LiAgS<sub>2</sub> [Pnnm, No. 58], uniaxially strained by +1.5% along [001]
functional: PBE0
theoretical band gap: 1.61 eV

Mn3InGaO6 [Cm]
functional: PBE+U
volume: 13.1 Å³/atom

In2FeF4 [I4/mmm]
functional: GGA-PBEsol
volume: 16.3 Å³/atom

TiCo<sub>2</sub>Ni [P4/mmm, No. 123], biaxial ε<sub>∥</sub> = +1.6%, (100) plane
functional: GGA-PBEsol
lattice constant c: 3.595 Å
density: 8.249 g/cm³
mean distance to the nearest neighbour: 2.504 Å
shortest distance from Co to its first shell of neighbours: 2.504 Å
longest distance from Co to its first shell of neighbours: 2.546 Å
strain normal to the (100) plane: -1.786 %